First-principles data

At the GGA-PBE level, Mg2 O6 Ti1 Zr1 (No. 87) shows an electron effective mass of 0.35 m_e.
According to GGA-PBE, β-YPS (No. 12) (+1.6% biaxial strain in the (100) plane, other dimensions held) has an electron effective mass of 0.51 m_e.
At the r²SCAN level, As1 Ga2 In1 Sb2 (No. 156) (at 6 GPa) shows an electron effective mass of 0.06 m_e.
According to GGA-PBE, Ba2 Hf1 O6 Zr1 (No. 123) has an electron effective mass of 0.51 m_e.
At the PBE+D3(BJ) level, Mo1 Se1 Te1 (No. 187) (remark: doubtful) shows an electron effective mass of 0.71 m_e.
At the optB88-vdW level, Ge8 S1 Se3 Te4 (No. 12) (remark: doubtful) shows an electron effective mass of 0.13 m_e.
According to LDA, O9 Pb3 Sn1 Ti2 (No. 8) (+0.5% uniaxial strain along [010]) (remark: doubtful: the cell may not be fully relaxed) has an electron effective mass of 1.21 m_e.
At the r²SCAN level, Ag3PS4 (Pmn21) shows an electron effective mass of 0.25 m_e.
According to non-SCC DFTB+LJ (tight binding), a 2D slab of moly disulfide (-1.2% biaxial strain in its plane) has an electron effective mass of 0.61 m_e.
At the r²SCAN level, ditantalum pentoxide (No. 59) shows an electron effective mass of 0.48 m_e.
At the rev-vdW-DF2 level, WMo3Te8 (Imm2) (at 4.5 GPa) (remark: doubtful) shows an electron effective mass of 0.41 m_e.
At the GGA-PBE level, ordered Cs₀.₅Li₁.₅S (No. 164) (+2% biaxial strain in the (0001) plane) shows an electron effective mass of 0.44 m_e.
According to GGA-PBEsol, LaGeAlTiO6 (F-43m) (on the lattice of LaSnAlTiO6) has an electron effective mass of 0.43 m_e.
According to r2SCAN+D3(BJ), AlBN2 (Pmm2) (at 4.5 GPa) has an electron effective mass of 0.46 m_e.
According to r2SCAN+rVV10, Li1 O2 Sb1 (No. 156) (at 4 GPa) has an electron effective mass of 0.95 m_e.
At the GGA-PBEsol level, In1 N8 Sc1 Y6 (No. 12) (+1.5% uniaxial strain along [100]) shows an electron effective mass of 0.26 m_e.
At the LDA level, Sb4S3Se3 (Pm) (+1% uniaxial strain along [010], other dimensions held) shows an electron effective mass of 0.39 m_e.
As measured, unstrained SiC (zincblende, F-43m) has an electron mass of 0.31 m_e. At the PBE+D3(BJ) level, zincblende carborundum (-1.5% uniaxial strain along [001], other dimensions held) (remark: doubtful: the result may have an error that comes from the set-up or the analysis) shows an electron effective mass of 0.30 m_e.
At the GGA-PBE level, ordered Mg₀.₂₅Zn₀.₇₅O (No. 215) shows an electron effective mass of 0.21 m_e.
At the vdW-DF-cx level, In2 N4 Sc1 Y1 (No. 8) (+1.5% shear strain between [001] and [010]) shows an electron effective mass of 0.15 m_e.
At the PBE+D3(BJ) level, ordered GaTe₀.₇₅Se₀.₂₅ (No. 156) (+3% uniaxial strain along [0001]) (remark: doubtful) shows an electron effective mass of 0.11 m_e.
According to r²SCAN, SnSiO4 (P21/c) (+2.4% biaxial strain in the (001) plane) has an electron effective mass of 0.30 m_e.
At the r²SCAN level, marcasite FeS2 (Pnnm) (-1.5% biaxial strain in the (001) plane) (remark: doubtful) shows an electron effective mass of 0.92 m_e.
At the rev-vdW-DF2 level, SI (Aea2) (on the lattice of SBr) shows an electron effective mass of 0.49 m_e.